Calculations on Ga-site Cd in free-standing GaS single layer with DFT-HSE06 (remark: such sites, shapes and spins missed their lab check) yield a net spin moment (charge +1) of 0.0 μB, a distance from the Cd atom to its nearest neighbour, S (charge +1) of 2.41 Å, a Bader charge of the Cd atom (charge +1) of 0.89 e, a net spin moment (charge 0) of 1 μB, a distance from the Cd atom to its nearest neighbour, S (charge 0) of 2.48 Å and a Bader charge of the Cd atom (charge 0) of 0.70 e.
With rev-vdW-DF2, we obtain for Nb(CH₃)(ads) + H(ads) → Nb(ads) + CH₄(ads) on Si-terminated NbSi₂(101̄2) (remark: this method puts whole depositions too far uphill; the surface itself rearranges) a reaction energy (each species adsorbed separately) of 0.30 eV.
Calculations on La on Hf's site next to a vacancy of O in monoclinic HfO2 (P21/c) (charge +2, spin 1/2, on the O site with 3 Hf at a mean 2.08 Å, about C1 symmetry, nucleus: Hf with 7 O at 2.03 to 2.59 Å, 2.59 Å from the atom with the most spin) with DFT-HSE06 (remark: the isotropic part lacks core polarization) yield a principal ¹⁷⁷Hf hyperfine value (smallest in size) of -3.89 MHz, a principal ¹⁷⁷Hf hyperfine value (middle in size) of -4.34 MHz and a principal ¹⁷⁷Hf hyperfine value (largest in size) of -4.48 MHz.
With transition-state theory with Eckart tunneling on ωB97M-V//ωB97X-D3(BJ), we obtain for the abstraction reaction MoF₆ + CH₃ → MoF₅ + CH₃F in the gas phase (remark: not checked against measurements) a log10 of the reaction probability per collision (100 °C, high-pressure limit) of -5.3, a log10 of the reaction probability per collision (200 °C, high-pressure limit) of -4.7, a log10 of the reaction probability per collision (300 °C, high-pressure limit) of -4.3 and a log10 of the reaction probability per collision (400 °C, high-pressure limit) of -4.0.
With ωB97M-V/C-PCM//B3LYP-D4, we obtain for the reaction of water with GeH(GeH₃)₂-H (a cluster model for germanium) that breaks the Ge-H bond in aqueous solution (no further explicit waters, etchant at 1 mol/L, direct path with no adduct) (remark: this method missed its lab check; the change with temperature is unreliable; ωB97M-V's barriers for Ge and SiGe are far above those from measured etch rates) a log10 of the Eyring rate per bond in s⁻¹ (80 °C, in pure water) of -19.3 and a log10 of the Eyring rate per bond in s⁻¹ (160 °C, in pure water) of -14.2.
With rev-vdW-DF2, we obtain for the band of the skeletal bend at CH bonded to two C and Ru (mixed with the bend of CH bonded to two C and Ru; skeletal bend at Ru bonded to five C and two O; the higher in wavenumber of 2 such; one mode per cell) at the reacting site after the step O-H* + RuCp2 → O-Ru(C5H5)* + CpH on (101) surface of α-cristobalite SiO₂ with 4.9 Q³ silanols/nm² (1.6 nm² supercell) (remark: such values missed their lab check in r2SCAN+rVV10; the product may have lower forms) a harmonic wavenumber of 799 cm-1.
With r2SCAN+rVV10, we obtain for one Xe atom in amorphous Si₃₆O₇₅H₆ cell representing SiO₂ with one OH per six silicon atoms (at the bottleneck of one simulation cell, centered 1.1 Å from the nearest atom of the unperturbed glass, shortest guest–host contact Xe···H 2.69 Å) (remark: not checked against measurements; the glass is a bond-switching model) a barrier to permeation (highest point of the easiest path through the glass, relative to the free gas) of 1.35 eV, a barrier to diffusion (highest point of the easiest path through the glass, relative to the lowest site) of 1.44 eV and a zero-point correction to the barrier to permeation of 0.01 eV.
Calculations on gaseous MgBr2 (name: magnesium dibromide) with PBE0-D3(BJ)//ωB97X-D3(BJ) yield a vertical ionization energy of 10.25 eV.
With B3LYP-D4/C-PCM with 12 explicit outer waters, we obtain for aqueous [Al(C2H4NO2)(OH)(H2O)3]⁺ (octahedral, singlet, ligand bound by 1 amine N and 1 carboxyl O; ligand, in any protonation state: glycinate) a mean bond length from Al to the ligand's carboxyl O of 1.884 Å, a mean bond length from Al to the ligand's amine N of 2.051 Å, a mean bond length from Al to hydroxide of 1.819 Å, a mean bond length from Al to water of 1.949 Å, a number of hydrogen bonds donated to the outer waters of 8 and a number of hydrogen bonds accepted from the outer waters of 4.
With r2SCAN+rVV10, we obtain for atomic F adsorbed on AlN(0001), with three F for every four top Al atoms (θ = 1.00 nm⁻²) (remark: the slab has an unscreened polarization field; a bond of the surface opens) a shortest bond from adsorbate F to surface Al of 1.95 Å.
With PBEsol ΔSCF on r2SCAN geometries, we obtain for an oxygen–vacancy defect pair (Oᵢ–V(Ge)) in zinc-blende SiGe (an ordered alloy, charge 0, atom: Ge with 4 Si at 2.42 to 2.53 Å, 3.6 Å from the defect) (remark: such values missed their lab check; one k-point can split like atoms by about 0.3 eV) a core-level Ge 2p binding-energy shift (relative to the perfect crystal) of 0.02 eV.
With DFT-HSE06, we obtain for substrate-free 1L 1T-SnS₂ containing an intralayer Sn interstitial a highest stable charge of 2 e and a lowest stable charge of 0.00 e.
With RPBE on rescaled r2SCAN geometries, we obtain for a free-standing 0.45 nm diameter [001] nanowire of Ru2Si (Pnma) (9 atoms per repeat, as Ru6Si3) (remark: this method missed its lab check on elements' work functions; partly reconstructed from the ideal cut) a work function of 4.24 eV.
With r2SCAN+rVV10, we obtain for a full inhibitor layer of aniline (bound by aniline → C6H6N* + ½ H2) on bare WC(0001), ending in W (A = 0.88 nm², θ = 3.4 molecules nm⁻²) (remark: another form of the layer is likelier) a diameter of the widest opening once the most weakly held molecule is removed of 3.8 Å, a fraction of the surface covered by the molecules' van der Waals spheres of 0.97, a diameter of the widest opening of 0.6 Å and a mean height of the molecules' top atoms above the surface of 4.4 Å.
With r2SCAN+rVV10, we obtain for the reaction N-H* + EtI → N-C2H5* + HI (EtI = iodoethane) on amorphous Si₃N₄ surface with 4.3 NH₂ nm⁻² and 4.3 NH nm⁻² (1.16 nm² surface unit cell) (remark: this method missed its lab check on barriers; its edge-sharing tetrahedra may be unusually reactive; one patch of a glass that a learned potential made; the slab has a lower form) an activation barrier (from the adsorbed state) of 1.23 eV and a transition-state energy (relative to the separated reactants) of 0.63 eV.
Calculations on interstitial hydrogen in amorphous InGaZnO₄ (mean over 4 sites in a 1 In + 1 Zn environment) with DFT-HSE06 (remark: a learned potential made the glass; not checked against measurements; in r2SCAN it would probably ionise first at some sites; a larger cell would probably lower r2SCAN's barrier at most sites) yield a lowest single-hop barrier (charge -1, from H on metal to a hydroxyl) of 1.38 eV.
Calculations on Hf₀.₅Zr₀.₅O₂ (Pca2₁) doped with Sn at 6.25% of the cation sublattice (single-domain (111) epitaxial film at 0% in-plane biaxial strain, single Hf₁₅Zr₁₅Sn₂O₆₄ SQS, 1 ∥ long axis, 3 ∥ polarization defined relative to the fluorite phase) with DFT (LDA) (remark: not checked against measurements) yield a piezoelectric constant d33,f of a clamped film (along its normal) of -1.93 pm/V.
With r2SCAN + spin-orbit coupling + Boltzmann transport with a constant relaxation time, we obtain for NaTl-type LiCd (Fd3̄m) (DFT-r2SCAN optimised crystal structure) (remark: the same calculation in r2SCAN missed its lab check on Hall coefficients for a constant mean free path) an ordinary weak-field Hall coefficient at 295 K (negative if electron-like) of 1.11 ×10⁻¹⁰ m³/C.
Calculations on CHOH* on O-precovered Ru(0001), 3.9 O nm⁻² (1.02 nm² surface supercell) with rev-vdW-DF2 (remark: this method missed its lab check on clean surfaces; an adsorbed state may be short-lived) yield a change in adsorption energy from the clean surface (positive if weaker) of -0.02 eV.
With HSE06 on r2SCAN geometries, we obtain for an O atom (bonded to 4 Zn; 2.80 Å from the defect) at interstitial H (charge -1; as H on metal; nearest metals Zn at 1.6 Å, Zn at 1.8 Å, Zn at 1.9 Å, Zn at 3.3 Å and Zn at 3.4 Å) in amorphous ternary oxide containing gallium and zinc in a mole ratio of 1 to 5 (remark: such values missed their lab check; a learned potential made the glass; usually not the lowest form at this charge) a quadrupole coupling C_Q of ¹⁷O of 4.34 MHz.
Calculations on the gas-phase dissociative ionization e⁻ + PEt2 → PEt + C2H5⁺ + 2 e⁻ with ωB97M-V//ωB97X-D3(BJ) (remark: not checked against measurements) yield a thermochemical threshold energy at 0 K of 10.84 eV.
Calculations on gaseous GaH(OH)2 (name: hydridodihydroxogallium) with ωB97M-V//ωB97X-D3(BJ) yield a O 2p share of the orbital emptied by vertical ionization of 99 % and a root-mean-square radius of the orbital emptied by vertical ionization of 1.7 Å.
With harmonic transition-state theory on optB88-vdW//rev-vdW-DF2, we obtain for Ta(NH)Cl₃* dissociation to Ta(NH)Cl₂* + Cl* over ε-TaN(101̄1) with N termination (remark: the same calculation in rev-vdW-DF2 missed its lab check on barriers; no saddle, as the path falls straight to the products) a log10 of the forward rate constant in s⁻¹ (200 °C) of 13.0, a log10 of the forward rate constant in s⁻¹ (300 °C) of 13.1, a log10 of the forward rate constant in s⁻¹ (400 °C) of 13.1 and a log10 of the backward rate constant in s⁻¹ (300 °C, per site at unit coverages) of 3.9.
With transition-state theory on rev-vdW-DF2//r2SCAN+rVV10, we obtain for the reaction SiMe3(OMe) → SiMe3* + OMe* (SiMe3(OMe) = methoxytrimethylsilane) on bare Cu(111) (0.88 nm² cell, gas at 10 Pa) (remark: this method missed its lab check on sticking probabilities; with estimated vibrations) a log10 of the rate constant of the reaction from the adsorbed state in s⁻¹ (250 °C) of -1.8.
Calculations on the gas-phase reaction SiCl4(AsH3) → SiCl4 + AsH3 with PBE0-D3(BJ) (remark: not checked against measurements; a ligand is only loosely held) yield a bond dissociation enthalpy at 298 K of 4.3 kJ/mol and a reaction entropy at 298 K and 1 bar of 86 J/(mol K).
Calculations on polar o-phase HfO₂ with Ce on 6.25% of cation sites, the dopants occupying neighbouring cation planes one after another, perpendicular to the Pca2_1 c axis (stress-free conditions, Hf₃₀Ce₂O₆₄ computational cell, 32 formula units reversing polarization by the lowest-barrier unconstrained path located) with r2SCAN+rVV10 (remark: not checked against measurements) yield a switching barrier of 63.3 meV per formula unit.
With ωB97M-V//ωB97X-D3(BJ), we obtain for gaseous Ni(OAc) (name: (acetato)nickel) (remark: not checked against measurements; a ground state's spin is unsure) an adiabatic electron affinity of 0.69 eV and an anion vertical detachment energy of 1.19 eV.
Calculations on the gas-phase dissociative electron attachment e⁻ + GaEtCl → GaEt + Cl⁻ with PBE0-D3(BJ)//ωB97X-D3(BJ) (remark: not checked against measurements) yield a thermochemical threshold energy at 0 K of -0.40 eV.
Calculations on the antipolar Pbca phase of HfO₂ with Gd and Ta substituted on 3.12% and 3.12% of the cation sites, respectively (fully relaxed, single Hf₃₀GdTaO₆₄ SQS) with DFT-PBEsol (remark: not checked against measurements) yield a shortest edge of the pseudocubic cell of 4.999 Å, a middle edge of the pseudocubic cell of 5.054 Å and a longest edge of the pseudocubic cell of 5.223 Å.
Calculations on monoclinic (P21/c) Hf0.5Zr0.5O2 with Sn on 6.25% of the cation sites and uncompensated vacancies on 1.56% of the O sites (stress-free, one quasi-random Hf15Zr15Sn2O63 cell) with DFT (LDA) (remark: not checked against measurements) yield a mean static permittivity (at fixed strain) of 19.2, a mean optical permittivity of 5.27, a lowest principal static permittivity (at fixed strain) of 15.7, a middle principal static permittivity (at fixed strain) of 19.9 and a highest principal static permittivity (at fixed strain) of 22.0.
Calculations on HNEtMe adsorbed on Si(100)-(2×1), with one OH and one H on each dimer, and every OH on the same side of the row (not dissociated, surface concentration 0.85E14 cm-2) with HSE06-D3//r2SCAN+rVV10 (remark: not checked against measurements) yield an adsorption energy (negative if bound) of -0.91 eV.
With ωB97M-V/SMD//B3LYP-D4, we obtain for the aqueous cleavage of the Ge-H bond of GeH3-H by OH⁻ (3 further explicit waters, etchant at 1 mol/L, associative path) (remark: this method missed its lab check; the change with temperature is unreliable; rough, as its top isn't a saddle; ωB97M-V's barriers for Ge and SiGe are far above those from measured etch rates) a Gibbs energy barrier at 80 °C (largest rise from the reactants or any minimum reached first) of 125.3 kJ/mol and a log10 of the Eyring rate per bond in s⁻¹ (80 °C, 1 mol/L of etchant) of -5.7.